First-principles data

Calculations on MoO2Cl2 adsorbed on a full inhibitor layer of phenol (bound by phenol + OH* → C6H5O* + H2O; 3.6 per nm²) on amorphous Al2O3 with 7.2 OH per nm² (1.11 nm² cell) with r2SCAN+rVV10 (remark: one patch of a glass that a learned potential made; the slab has a lower form) yield a shortest distance from the molecule's Mo to an inhibitor's C of 3.60 Å, a height of the precursor's Mo above the undisturbed layer's top heavy atom of -0.1 Å and a net Bader charge of the adsorbed molecule of -0.03 e.